Calculated properties

## Cs2NiF6 (cesium hexafluoronickelate(IV)) (space group Fm-3m, no. 225), (110) slab, slab thickness = 12.5 Å
PBEsol results
conduction band minimum below the vacuum level: 5.99 eV

## Ga2V5Nb (space group P-4m2, no. 115)
PBE results
calculated Eg: 0.00 eV